DFT results

* ordered Si₀.₆₂₅Ge₀.₃₇₅ (#215): PBE0@PBE calculated maximum bandgap in the neighbourhood of the Fermi energy 1.621 eV, calculated ε(lowest unoccupied) − ε(highest occupied) 1.621 eV
* TiTaWMo (Cmm2): DFT (LDA) formation energy per atom -0.1 eV per atom
* MoW₂NbSe₈ (#25), neutral tungsten vacancy (VW) (site 2 of 2), supercell of 24 atoms: GFN1-xTB (tight binding) mean density of states in a window of roughly ±0.4 eV centred on E_F 0.767 states/eV per atom
* W₂TiCN₂ (#187): r²SCAN+rVV10 mean density of states in a window of roughly ±0.4 eV centred on E_F 0.222 states/eV per atom
* geversite (PtSb₂), neutral platinum vacancy (VPt), 24-atom simulation cell, Pt-rich chemical potentials: DFT-r2SCAN formation energy E_f 3.7 eV
* ordered Ga₀.₅Al₀.₅Sb₀.₅As₀.₅ (#6): PET-OMAD-S (machine-learned potential) polycrystalline P-wave velocity 4.578 km/s, transverse elastic wave velocity in the polycrystal 2.623 km/s, Debye temperature derived from elastic moduli 293.8 K
* ordered In₀.₅Ga₀.₅P₀.₅As₀.₅ (#156), zinc replacing indium (ZnIn), 1 in every 9 substituted: DFT-PBEsol calculated maximum bandgap in the neighbourhood of the Fermi energy 0.326 eV, calculated ε(lowest unoccupied) − ε(highest occupied) 0.000 eV
* CuAg₂Co(100) surface (#40), 4.3 Å slab: DFT-PBEsol surface energy per unit area 1.3 J/m²
* HfSn₂GeN₄ (#8): DFT-PBEsol mean electronic dielectric constant ε_∞ 9.842, n_avg (long-wavelength limit, mean over directions) 3.137
* LiCs₂SbI₆ (#38): DFT-PBE volumetric mass density 4.090 g/cc, ⟨d_NN⟩ 3.152 Å, lattice parameter a 12.82 Å, lattice parameter b 8.502 Å, c-axis lattice parameter 8.607 Å, average distance from I to the nearest atom 2.964 Å
* YScInN3 (Imm2), (010) surface, 9.4 Å film: HSE03 calculated smallest direct gap 2.345 eV
* B6P (R-3m): PET-OMat-S (machine-learned potential) formation energy per atom -0.3 eV per atom [expt.: formation enthalpy = -129.7 kJ/mol (298 K, from white phosphorus; uncertainty up to 25 kcal/mol; assumed Debye temperature used, vapour equilibrium)]